Simulation summary

vdW-DF-C09 predicts that a neutral vacancy on the zirconium sublattice (site 3 of 3) in Zr3HfO8 (P1) (supercell of 36 atoms) has a net spin moment of the cell of 4 μB and a largest spin moment on one atom of 0.698 μB. r2SCAN+rVV10 predicts that Pb substituting for Al in Sc2InAlO6 (R3) (1 in 4) has a net spin moment of the cell of 1 μB and a largest spin moment on one atom of 0.144 μB.